Simulation summary

We ran LAK on r²SCAN geometries on an O atom (bonded to 1 In, 1 Ga and 1 Zn; 2.80 Å from the defect) at interstitial H (charge -1; as H on metal; nearest metals Zn at 1.6 Å, Zn at 1.7 Å, Ga at 2.5 Å, Ga at 2.8 Å and In at 3.5 Å) in amorphous InGaZnO4 (remark: such values missed their lab check; a learned potential made the glass; usually not the lowest form at this charge; includes a lasting rearrangement of the glass) and found that its electric quadrupole coupling constant C_Q of the O-17 nucleus is 4.43 MHz.

We ran PBEsol on r²SCAN geometries on W on Rh's site at the coherent twin boundary on (111) in rhodium metal (Fm3̄m) (remark: not checked against measurements) and found that its segregation energy at the site closest to the fault plane (negative = bound) is -0.060 eV and its segregation energy at the lowest-energy site near the fault (negative = bound) is -0.098 eV.

We ran transition-state theory on HSE06-D3(BJ)//r²SCAN+rVV10 on the reaction O-H* + MoCp2H2 → O-MoH(C5H5)2* + H2 (MoCp2H2 = bis(cyclopentadienyl)dihydridomolybdenum) on amorphous Al₂O₃ surface bearing 7.2 OH groups per nm² (supercell area 1.11 nm², p_gas = 10 Pa) (remark: r2SCAN+rVV10 missed its lab check on sticking probabilities; one patch of a glass that a learned potential made; the slab has a lower form; with estimated vibrations) and found that its log10 of net reaction events per site per second at 150 °C, disregarding competing reactions is -18.9, its log10 of net reaction events per site per second at 250 °C, disregarding competing reactions is -15.2, its log10 of net reaction events per site per second at 350 °C, disregarding competing reactions is -12.9 and its log10 of net reaction events per site per second at 450 °C, disregarding competing reactions is -11.2.

We ran PBE0-D3(BJ)//ωB97X-D3(BJ) on the ionizing electron–Zr(SiH₃)₄ collision yielding a rearranged Zr(SiH₃)₃ cation, neutral SiH₃ and 2 free electrons in the gas phase (remark: not checked against measurements) and found that its 0 K thermochemical limit for the reaction is 7.91 eV.

When a Zr atom (in Cl3Zr; bonded to 3 Cl, and to 3 O of the surface) of reacted ZrCl4 (split into Cl3Zr (on Hf and O) and Cl (on Hf)) on hydroxylated (1̄11) face of monoclinic-phase HfO₂ bearing 2.3 terminal and 2.3 bridging OH groups per square nanometer (0.76 nm⁻² coverage) is calculated with r²SCAN on r²SCAN+rVV10 geometries (remark: other products may be lower), the initial-state Bader charge of Zr (no core hole) is 2.50 e, the final-state partial charge on Zr from Bader analysis, including the charge of the core hole is 2.47 e and the increase in the adsorbate's Bader electron population with the core hole (an overestimate of the charge transfer) is 0.51.

When nitrogen incorporated in place of oxygen in an amorphous In-Ga-O network (In-to-Ga ratio of 1 to 2) (Fermi level at the conduction-band minimum, relative to ½N₂ and ½O₂) is calculated with r2SCAN meta-GGA (remark: a learned potential made the glass; not checked against measurements, and a related check on crystals missed; a single hole may be bound too weakly), the site-to-site variation (standard deviation) of ΔHf for the defect with charge 0 is 0.31 eV.

When the reaction Si-N + HF → Si-F + H-N of one molecule with one Si-N bond in Si₄O₅N₂ glass (at one 1.73 Å bond picked as typical, with the attacked Si bonded to 2 O and 2 N, and the leaving N to 3 Si at angles of 107° and 129° to the bond, at the transition state) is calculated with r²SCAN+rVV10 (remark: a learned potential made the glass; the attacked bond doesn't fully break), the imaginary vibrational frequency with the remaining glass atoms frozen is 783 cm⁻¹, the separation between the Si under attack and the departing N is 1.84 Å, the internuclear distance r between the attacked silicon and the fluorine of the attacking molecule is 2.02 Å, the internuclear distance r from the transferred H to the F of the attacking molecule is 1.24 Å and the internuclear distance r from the migrating H to the leaving-group N is 1.23 Å.

When *CCHCHCHCHO + *O → *CCHCHCHCO + *OH on Ni(111) is calculated with r²SCAN+rVV10//rev-vdW-DF2 (remark: the same calculation in rev-vdW-DF2 missed its lab check), the activation barrier with respect to the separately adsorbed reactants is 1.36 eV.

We ran r2SCAN meta-GGA on tungsten (Im3̄m) ((112)[1̄1̄1] shear loading, all other σij = 0) (remark: not checked against measurements) and found that its engineering shear strain γ at the ideal shear strength is 17.5 %.

We ran r²SCAN on PBEsol geometries on randomly placed interstitial C atoms in titanium (P6₃/mmc) (N_defects/N_sites = 6.2/100) and found that its approx. Ti share of PDOS(EF) is 100 % and its approx. C share of PDOS(EF) is 0.0 %.

We ran rev-vdW-DF2 on cyclo[CH2CH2CH2CH2CHCH] adsorbed on Si-terminated TiSi(210) (axes b < c < a) and found that its longest C-C bond length in the adsorbate is 1.53 Å.

When the reaction [C5H7O2]* + HfCpCl3 → Cl* + [C5H7O2]Hf(C5H5)Cl2 (HfCpCl3 = trichloro(cyclopentadienyl)hafnium) at a full inhibitor layer of acetylacetone (enol) (bound by Hacac + NH2* → C5H7O2* + NH3; 3.4 per nm²), less one molecule per cell, on a-Si₃N₄ with 4.3 NH₂/nm² and 4.3 NH/nm² (in-plane cell area 1.16 nm²) is calculated with optB88-vdW//r²SCAN+rVV10 (remark: not checked against measurements; its edge-sharing tetrahedra may be unusually reactive; one patch of a glass that a learned potential made; the slab has a lower form), the energy of the transition state with respect to the separated reactants is 1.13 eV, the activation energy Ea referenced to the adsorbed state is 2.27 eV, the ΔE_rxn (separated reactants → adsorbed products) is -1.24 eV and the overall reaction energy, separated reactants to separated products is -0.05 eV.

We ran transition-state theory on r²SCAN-D4//PBE0-D3(BJ) on the gas-phase reaction Ta(NtBu)(NEtMe)3 + HF → Ta(NtBu)F(NEtMe)2 + HNEtMe (remark: not checked against measurements; the reactants first form a complex; the barrier from the reactants' complex may be much higher) and found that its log10(k_obs/s⁻¹) under pseudo-first-order conditions, 100 Pa co-reactant, 200 °C is 6.7, its log10(k_obs/s⁻¹) under pseudo-first-order conditions, 100 Pa co-reactant, 300 °C is 5.9 and its log10(k_obs/s⁻¹) under pseudo-first-order conditions, 100 Pa co-reactant, 400 °C is 5.3.

When a zinc substitutional on indium in bixbyite indium(III) oxide (Ia3̄) (charge +1, spin 1, on the In site with 6 O at a mean 2.19 Å, about C2 symmetry, nucleus: O with 4 In at 2.14 to 2.29 Å, 2.66 Å from the atom with the most spin, mean of 2 alike) is calculated with PBEsol on HSE06 geometries (remark: a lower, rearranged state exists), the ¹⁷O isotropic hyperfine coupling constant is -3.84 MHz, the electron–nuclear dipolar coupling constant T for ¹⁷O (A∥ = A_iso + 2T) is -11.7 MHz, the ¹⁷O nuclear quadrupole coupling e²Qq/h is -1.62 MHz and the net unpaired spin inside the atomic Voronoi polyhedron is 0.148 electrons.

When the transition state of the gas-phase abstraction Ru(CH2CHCHCH2)(PhEt) + H → Ru(cyclo[C(CH2CH2)CHCHCHCHCH])(CH2CHCHCH2) + H2 (doublet path; PhEt: ethylbenzene) is calculated with ωB97X-D3(BJ), the absolute frequency of the imaginary mode is 1359 cm⁻¹, the Hirshfeld charge of the first reactant fragment is 0.03 e and the total spin population on the atoms of the first reactant is 0.61.

When a Ge adatom on Ru(0001) is calculated with transition-state theory on r²SCAN+rVV10 (remark: this method missed its lab check on barriers), the Γ_hop per path in the easiest direction at 25 °C is 1.4e+08 s⁻¹, the Γ_hop per path in the easiest direction at 100 °C is 1e+09 s⁻¹, the Γ_hop per path in the easiest direction at 250 °C is 1e+10 s⁻¹ and the Γ_hop per path in the easiest direction at 400 °C is 3.6e+10 s⁻¹.